When K2Ta2P3Cl3 (Amm2) is calculated with WC, the ΔEf is -0.7 eV atom⁻¹.
When Ta2Nb4C3 (Cm) is calculated with SevenNet-0 (machine-learned potential), the ΔEf is -0.6 eV atom⁻¹.
When NiAl5 (R-3c) is calculated with MACE-MPA-0 (machine-learned potential) (remark: without LO-TO splitting), the ω_max(Γ) is 341 cm⁻¹.
We ran PBE on LaFeCu4In (R-3m) and found that its ΔEf is -0.1 eV atom⁻¹.
We ran rev-vdW-DF2 on WTiSSe3 (P3m1) and found that its average volume per atom is 20 Å³ per atom.
When PbCd2SSe2 (P-3m1) is calculated with PET-OMAD-S (machine-learned potential) (remark: without LO-TO splitting), the ω_max(Γ) is 206 cm⁻¹.
When CuAu-ordered Ga2PAs is calculated with PBE+rVV10L, the G_VRH is 45.81 GPa, the Young's modulus E in the Hill approximation is 113.3 GPa, the elastic stiffness constant C11 is 141.7 GPa, the elastic stiffness constant C12 is 23.84 GPa and the elastic stiffness constant C13 is 50.23 GPa.
We ran PET-OMat-S (machine-learned potential) on CuBiTe2 (R3m) and found that its ΔEf is 0.0 eV atom⁻¹. In the lab, CuBiTe2 (phase not stated) shows a formation enthalpy of -61.3 kJ/mol (298 K, EMF).
When Sn4S7Se (R3m) (+3.6% (0001) biaxial strain, out-of-plane dimension fixed) is calculated with PW91, the calculated VBM–CBM gap is 0.8 eV.
We ran PBE+D3 on AlBN2 (P-6m2) (at a pressure of 1.5 GPa) and found that its average volume per atom is 12 Å³ per atom.
When GeTiO3 (R-3) (-3% biaxial strain in the (0001) plane, other dimensions held) is calculated with HSEsol, the calculated VBM–CBM gap is 1.8 eV.
We ran r²SCAN on La2Ru3Fe3Si4 (P2/m) and found that its electronic DOS in a window of about ±0.4 eV centered on the Fermi energy is 0.583 states/eV per atom, its DOS spin polarization near EF is -36.66 % and its largest local spin magnetic moment μ_spin is 2.050 Bohr magnetons.